- BaGa2O4 (space group I-4): DFT (r2SCAN) formation enthalpy -2.39 eV per atom
- PbICl (space group R-3m): r²SCAN+rVV10 magnetic moment 0.00 Bohr magnetons per atom
- MoO3·H2O (space group P21, No. 4): r²SCAN+rVV10 polar well depth 21.5 meV atom⁻¹, barrier height ΔE for switching the polarization from +P to −P 21.5 meV atom⁻¹
- Yb2InGe2 (space group P4/mbm, No. 127): DFT (r2SCAN) modulus of rigidity 41 GPa, E-modulus 100 GPa
- AgPb2 (space group I4/mcm): DFT (r2SCAN) magnetic moment 0.00 Bohr magnetons per atom
- PtCd2Zn (space group Fm-3m): a learned potential, on a structure that the potential relaxed and DFT didn't MLIP-relaxed volume (no DFT relaxation) 16.91 Å3/atom, ΔE_f with both energy and relaxation from an ML potential instead of DFT -0.192 eV per atom, MLIP energy above competing phases (MLIP-relaxed structure, no DFT relaxation) 150 meV atom⁻¹
- AuNbO2Br4 (space group I4/m, No. 87): r²SCAN+rVV10 atomic volume 24.2 Å3/atom
- LiLuTl2 (space group P4/mmm, No. 123): PBEsol with the coupling to phonons linear specific heat coefficient 4.73 mJ/(mol K²)
- LiYCl4 (space group I41/a, No. 88): r²SCAN+D4 atomic volume 22.3 Å3/atom
- Sr(IO3)2·H2O (space group C2/c): DFT (r2SCAN) formation enthalpy -1.11 eV per atom [lab value: Sr(IO3)2(H2O) (phase not stated): formation enthalpy = -1313 kJ/mol]
- MnPtO3 (space group R3c): r²SCAN+rVV10 atomic volume 10.9 Å3/atom
- rhombohedral LaCuO3: DFT (r2SCAN) calculated min. direct gap 0.90 eV
- potassium hexafluoroaurate (space group R-3, No. 148): DFT (r2SCAN) magnetic moment 0.00 Bohr magnetons per atom
- NaMgBN2 (space group P4/nmm, No. 129): r²SCAN, of the electrons alone, at long wavelengths n 1.690, birefringence magnitude 0.162
- Fe3Ge (space group Pm-3m): DFT (PBE) magnetic moment 1.60 Bohr magnetons per atom [lab value: saturation moment per atom = 1.65 μB (cubic L1_2 (ε1), 0 K)]
- ScHf3Ni2 (space group Fmm2, No. 42): DFT (r2SCAN) atomic volume 17.9 Å3/atom
- ThIr2BeB (space group I4mm, No. 107): DFT (r2SCAN) formation enthalpy -0.79 eV per atom
- Na2PdF6 (space group P321): DFT (r2SCAN) (remark: without LO-TO splitting) highest phonon wavenumber at q = 0 (without LO–TO splitting) 619 cm⁻¹
- LiSnBr3 (space group P63, No. 173): r²SCAN+rVV10 mass per unit volume 4.21 g/cm^3, energy relative to competing phases 42 meV atom⁻¹, energy of cohesion 3.06 eV per atom
- Li2CuAlAs2 (space group P-4m2): DFT (r2SCAN) calculated energy band gap 0.90 eV
- Tl2SrO2 (space group R-3m, No. 166): optB86b-vdW magnetic moment 0.00 Bohr magnetons per atom
- MgPdAl (space group Cmcm, No. 63): DFT (r2SCAN) formation enthalpy -0.63 eV per atom
- K2AuAs (space group Cmcm, No. 63): r²SCAN, of the electrons alone, at long wavelengths birefringence magnitude 0.790, n 2.573
- TiOI2 (space group Imm2): HSE06 with spin-orbit coupling calculated energy band gap 1.11 eV
- NaReN2 (space group P63/mmc, No. 194): DFT (r2SCAN) formation enthalpy -0.49 eV per atom
- CsLiCl2 (space group C2/c, No. 15): DFT (PBEsol) mass per unit volume 3.02 g/cm^3
- Sn4P3S (space group Pm-3m, No. 221): DFT (r2SCAN) magnetic moment 0.00 Bohr magnetons per atom
- KNa4Cl5 (space group C2/m, No. 12): hybrid DFT (HSE06) calculated energy band gap 6.53 eV
- Li6MgBr6Cl2 (space group Imm2, No. 44): DFT (r2SCAN) ε_s 13.5
- Ba3PbS4 (space group Pm-3m, No. 221): r²SCAN+rVV10 atomic volume 31.1 Å3/atom
- BiInS2Cl2 (space group P21/m, No. 11): optB86b-vdW mass per unit volume 4.99 g/cm^3, energy relative to competing phases 25 meV atom⁻¹
- alpha-Ga2O3 (space group R-3c), temperature: 300: DFT (PBEsol) largest principal value of the PBEsol BTE lattice thermal conductivity tensor at 300 K 16.29 W/m-K, PBEsol Boltzmann-transport lattice thermal conductivity κ_l along the lowest-κ direction at 300 K 13.87 W/m-K, PBEsol-BTE phonon thermal conductivity anisotropy factor (maximum/minimum) at T = 300 K 1.17, average κ_L at 300 K without isotope scattering (PBEsol, phonon BTE) 14.79 W/m-K, PBEsol average phonon linewidth normalized by frequency at 300 K 2.0 %, relative contribution of phonon coherences to the lattice thermal conductivity at 300 K (BTE, PBEsol) 4 %